amorphous In-Ga oxide (In:Ga = 1:1), O atom (neighbours Ga at 1.90 Å (which has 5 O), In at 2.20 Å (5 O), In at 2.23 Å (6 O), In at 2.34 Å (5 O); 3.64 Å from the defect) at an O vacancy holding one H (charge -1; as H on metal; the missing O was bonded to 1 In and 2 Ga; nearest metals Ga at 1.9 Å, Ga at 2.0 Å, In at 2.2 Å, In at 3.1 Å and Ga at 3.2 Å) by LAK ΔSCF on r2SCAN geometries (remark: not checked against measurements; a learned potential made the glass; it may ionize in a larger cell; metals trap two of the electrons, and in HSE06 such forms are almost never as stable as charge +1; without the cell's charged background, about 0.2 eV higher per unit of positive charge) => O 1s XPS binding energy shift vs. the mean over O atoms in the defect-free film -0.56 eV